Simulation summary

Within DD-RSH-CAM, Zn substituting for B in SrB2PtO6 [R-3] (1 in 8) is found to have a calculated largest energy gap near the Fermi level of 3.732 eV, a calculated E_gap (HOMO-LUMO) of 0.000 eV, a net spin magnetic moment per cell of 1 μB and a largest local spin magnetic moment μ_spin of 0.266 μB.

Within PET-OMat-S (machine-learned potential), In substituting for Sn in Cd2Sn2PSb3 [C2] (1 in 8) is found to have an energy of substitution of 0.00 eV.